| Compound | Space group | System | Method | Remark | Result |
|---|---|---|---|---|---|
| Y2PF3 | Cmmm | neutral F vacancy (site 1 of 2), 24-atom cell | vdW-DF2 | doubtful | net spin magnetic moment per cell 0.001 μB; largest atomic spin magnetic moment 0.000 μB |
| ZrO2 | - | (001)-oriented slab, about 8 Å thick, with Se for the outermost O | SCAN | - | ionisation energy 6.16 eV |
| Sb2S3 | - | nanosheet | LDA | - | computed E_gap 1.05 eV |
| HfSiC2 | P3m1, no. 156 | - | LDA | - | volume 12.7 Å³/atom |